Computed values

According to r2SCAN+rVV10, NiCp2 adsorbed on bare monoclinic HfO2(-111) (molecular adsorbate, areal density 0.76 nm⁻²) has a shortest bond length between an C atom of the adsorbate and an Hf atom of the surface of 2.93 Å and a largest adsorption-induced change in Ni-C bond length of -0.023 Å.